Simulation summary

β-Ga2O3, Ga vacancy, charge 0, spin 1/2, on the Ga site with 4 O at a mean 1.84 Å, about C1 symmetry, nucleus: Ga with 4 O at 1.83 to 1.85 Å, 3.98 Å from the atom with the most spin by DD-PBE0 on HSE06 geometries (remark: this charge is never the stable one) → quadrupole coupling eQVzz/h of ⁶⁹Ga 16.3 MHz, net spin on the atom (in its Voronoi cell) 0.001 electrons
NH adsorbed on Ru(0001), with a full layer of H in fcc hollows, coverage 0.99 per nm², intact by RPBE (remark: not checked against measurements; at best metastable, as a reacted form is lower in r2SCAN+rVV10; a bond of the surface opens) → adsorption energy (negative if bound) -3.42 eV
low-density amorphous InGaZnO4 (5.53 g/cm³), O atom (bonded to 3 In and 1 Zn; 3.40 Å from the defect) at an O vacancy (charge 0; the missing O was bonded to 3 In and 1 Ga; nearest metals In at 1.7 Å, Ga at 1.8 Å, In at 2.4 Å, In at 2.6 Å and Zn at 3.3 Å) by r²SCAN (remark: such values missed their lab check; a learned potential made the glass) → quadrupole coupling C_Q of ¹⁷O -1.47 MHz, field-gradient asymmetry η 0.70
an O vacancy near the interface of SiO2 on the polar faces of 4H-SiC, 0.7 Å into the amorphous SiO2 from interface 2, the C face, (000-1), of 4H-SiC against SiO2, at a site bonded to 1 C + 1 Si by HSE (remark: one site in one model; one charge is only metastable; the defect moves or rebonds away from this site; this method missed its lab check) → transition level above valence band of 4H-SiC (0/-2) 3.61 eV, transition level below conduction band of 4H-SiC (0/-2) -0.48 eV, transition level above valence band of amorphous SiO2 (0/-2) 5.93 eV, transition level below conduction band of amorphous SiO2 (0/-2) 1.54 eV, transition level above valence band of 4H-SiC (-1/-2) 3.26 eV, transition level below conduction band of 4H-SiC (-1/-2) -0.12 eV
gas-phase reaction MoCl5 + cyclo[NHSiH2NHSiH2] → Mo(cyclo[NSiH2NHSiH2])Cl4 + HCl, second reactant: a molecular model of a silazane ring of two Si; surface modeled: silicon nitride by ωB97X-D3(BJ) → Mo-Cl distance (reacting bond in the first reactant) 2.28 Å, Mo-Cl Mayer bond order (reacting bond in the first reactant) 1.13, Hirshfeld charge on the Mo in the first reactant 0.65 e
the gas-phase reaction CO → C + O by ωB97M(2)//PBE0-D3(BJ) (remark: not checked against measurements) → reaction enthalpy at 298 K 1075.2 kJ/mol
hydroxylated m-HfO2(-111) with terminal and bridging OH coverages of 2.3 and 2.3 nm⁻², surface Hf atom (bonded to 6 O, and to N of the adsorbate; 1.6 Å below the adsorbate-free surface's top heavy atom) beside intact adsorbed (3-aminopropyl)triethoxysilane, at a coverage of 0.76/nm² by PBEsol ΔSCF on r2SCAN+rVV10 geometries (remark: its lab check passed, but had no case like this; partly dissociated, with a bond stretched by over 18%; its calibration, in a metal, may not carry over; a bond of the surface opens; less sure for a transition metal in a compound) → core-level Hf 4f7/2 binding energy (from the vacuum level of the adsorbate-free surface, calibrated to one measured line) 21.04 eV
amorphous In-Ga-Zn oxide (In:Ga:Zn = 5:1:6), O atom (bonded to 1 In, 1 Ga and 2 Zn at 1.84 to 2.38 Å), defect-free, quenched sample 1 by HSE06 on r2SCAN geometries (remark: such values missed their lab check; a learned potential made the glass) → quadrupole coupling C_Q of ¹⁷O -3.79 MHz
CH2NCH2(a) → CH2N(a) + CH2(a) at the Si-terminated NiSi2(111) surface by rev-vdW-DF2 (remark: not checked against measurements) → reaction energy (each species adsorbed separately) 0.44 eV
Sigma 3 (11-1)/(-1-15)[1-10] asymmetrical tilt GB in TiN with the NaCl structure by GGA-PBEsol (remark: not checked against measurements; a lower structure may exist) → grain boundary energy 2.675 J/m²
rutile-phase TiO2 containing 2 Ga in place of Ti and 1 vacant O site per 8 formula units, lowest-energy config. found, film: (001), biaxial strain: +2%, SG P1, axes: ideal rutile with a ≤ b by GGA-PBEsol (remark: not checked against measurements; undoped rutile TiO2 comes out much too soft; includes local shifts around the defects) → mean polar displacement of Ti along a 0.074 Å, mean polar displacement of Ti along b 0.025 Å, mean polar displacement of Ti along c 0.078 Å
gaseous HfCp(NH2)3, name: triamido(cyclopentadienyl)hafnium by B2GP-PLYP-D3(BJ)//ωB97X-D3(BJ) (remark: not checked against measurements) → vertical ionization energy 8.58 eV, adiabatic ionization energy 7.85 eV